First-principles data

compound  case  method  remark  ¹⁷O QCC (C_Q) [MHz]  electric field gradient asymmetry parameter
amorphous InGaZnO₄  O atom (bonded to 3 In and 1 Zn; 2.62 Å from the defect) at interstitial H (charge -1; as H on metal; nearest metals Ga at 1.6 Å, In at 2.1 Å, In at 2.7 Å, Zn at 3.3 Å and In at 3.4 Å)  r²SCAN  such values missed their lab check; a learned potential made the glass; usually not the lowest form at this charge  2.67  0.89